Computed values

formula & space group & theory & remark & result \\
\hline
VCrP$_4$ & Cm, #8 & r²SCAN & - & elastic constant (C46) 14.7 GPa \\
Mg4Rh3Au & R-3m & r²SCAN & - & bulk modulus 122 GPa \\
CaRhGa$_4$ & Cmcm, #63 & r²SCAN & - & interband ε2 (3 eV) 12; interband ε2 (5 eV) 6.1 \\
NiCr(PO$_4$)$_2$ & P2$_1$/m, #11 & r2SCAN+U shifted to the HSE06 gap & - & refractive index at long wavelengths 2.18; electronic permittivity 4.75; refractive index at 589 nm 2.67; birefringence at long wavelengths 0.496; birefringence at 589 nm 1.759; onset of direct absorption at 1 per μm 1.70 eV \\
CaPaBr$_6$ & C2/m, #12 & r2SCAN+rVV10 & - & energy of formation -1.90 eV per atom \\
HfCoIrGa & F$\bar{4}$3m, #216 & r²SCAN & - & electrons per atom (filled shells, Hf 5d) 3.1; band centre from the Fermi level (filled shells, Hf 5d) -3.24 eV; electrons per atom (filled shells, Co 3d) 7.8; band centre from the Fermi level (filled shells, Co 3d) -2.20 eV; electrons per atom (filled shells, Ir 5d) 8.0; band centre from the Fermi level (filled shells, Ir 5d) -3.33 eV \\
C$_{13}$H$_{21}$BrN$_2$O & P$\bar{1}$, #2 & r2SCAN+rVV10 shifted to the HSE06 gap & - & refractive index at 589 nm (at 16° from b) 1.58; refractive index at 589 nm (at 42° from c) 1.79; refractive index at 589 nm (at 27° from a) 1.84 \\
Y$_4$Ru$_3$Pd & P4/mmm, #123 & r²SCAN & - & field gradient Vzz (Pd) -5.14 ×10²¹ V/m²; field gradient's asymmetry (Pd) 0.00; quadrupole coupling size (Pd) 82.1 MHz; highest NQR line (Pd) 24.6 MHz \\
RbLuBeS3 & Cmcm & r²SCAN & - & field gradient Vzz (Rb) -3.30 ×10²¹ V/m²; field gradient's asymmetry (Rb) 0.82; quadrupole coupling size (Rb) 10.6 MHz; highest NQR line (Rb) 5.88 MHz; field gradient Vzz (Lu) 10.6 ×10²¹ V/m²; field gradient's asymmetry (Lu) 0.10 \\
CeMgPt & P$\bar{6}$2m, #189 & r²SCAN & - & states at the Fermi level 1.15 per eV per atom \\
NiRhPtGa & I$\bar{4}$m2, #119 & r²SCAN & - & net moment 0.37 μB per atom \\
CaIrSn & Pnma, #62 & r²SCAN & - & mean Bader basin volume (Ca) 13.5 Å³; mean Bader basin volume (Ir) 29.5 Å³; mean Bader basin volume (Sn) 22.2 Å³ \\
Ta4AuSiC2 & P-6m2 & r²SCAN & - & states at the Fermi level per eV per atom of its element (Ta 5d) 0.46; states at the Fermi level per eV per atom of its element (Au 5d) 0.17; states at the Fermi level per eV per atom of its element (Si 3p) 0.40; states at the Fermi level per eV per atom of its element (C 2p) 0.12 \\
Y$_2$RuGaC & P4/mmm, #123 & r²SCAN & - & energy of formation -0.54 eV per atom \\
RhH$_2$Cl$_6$ & C2/c, #15 & r2SCAN+rVV10 & - & calculated band gap 0.22 eV \\
WPd$_4$Cu & Pmmm, #47 & r²SCAN & - & absorption of a small sphere in water (400 to 700 nm) 10 μm²/μm³; absorption of a small sphere in water (700 to 1350 nm) 3.2 μm²/μm³ \\
TiCrRh$_6$ & P4/mmm, #123 & r²SCAN & metallic, and in good metals electrons carry most of the heat & bulk over shear modulus 1.72; longitudinal sound speed 6.32 km/s; transverse sound speed 3.62 km/s; mean sound speed 4.02 km/s; Debye temperature 500 K; minimum lattice thermal conductivity 1.3 W/(m K) \\
CaScIrO$_6$ & P$\bar{3}$1c, #163 & r²SCAN & - & plasma frequency 1.14 eV; rms Fermi velocity 1.20 ×10⁵ m/s; resistivity times mean free path 47.8 ×10⁻¹⁶ Ω m²; lowest plasma frequency 0.93 eV; highest plasma frequency 1.48 eV; resistivity times mean free path along best axis 29.2 ×10⁻¹⁶ Ω m² \\
SrLa$_2$SnO$_6$ & R3, #146 & r²SCAN & - & nearest neighbours (Sn–O) 2.08 Å; nearest neighbours (La–O) 2.34 Å; nearest neighbours (Sr–O) 2.40 Å \\
Mn$_2$Co$_2$NiIrGa$_2$ & P$\bar{4}$m2, #115 & r²SCAN & - & calculated band gap with spin-orbit coupling 0.00 eV \\
C$_{19}$H$_{18}$N$_2$ & P$\bar{1}$, #2 & r2SCAN+rVV10 & - & calculated band gap 2.50 eV \\
SrMg$_9$Pt$_2$ & I4$_1$/amd, #141 & r²SCAN & - & mean Bader charge (Sr) 1.31 e; mean Bader charge (Mg) 0.94 e; mean Bader charge (Pt) -4.91 e \\
Na$_2$PtH$_8$ & C2/m, #12 & r²SCAN & - & energy of formation -0.30 eV per atom \\
PdIrF$_6$ & P$\bar{3}$1c, #163 & r²SCAN & - & mean electron mass 22.00 electron masses \\